First-principles data

| compound | symmetry | functional | energy separation to the next valence band of the same spin [eV] |
|---|---|---|---|
| NH4VBr3 | P63 | r2SCAN+U+rVV10 | 0.00 |
| CsGdHgTe3 | Cmcm, orthorhombic | r2SCAN+rVV10 | 0.08 |